Simulation summary

| Crystal | Symmetry | System | Theory | Result |
|---|---|---|---|---|
| cubic BAs | F-43m | B vacancy | r2SCAN | (0/−) thermodynamic transition level above the valence band edge 0.48 eV; (−/2−) thermodynamic transition level above the valence band edge 0.86 eV; (2−/3−) thermodynamic transition level above the valence band edge 1.31 eV |
| Zn3Se2S | Cc | (010) surface, ending in Zn2SeS over Zn2SeS, from the bulk band edges | r2SCAN | CBM depth below vacuum 3.93 eV |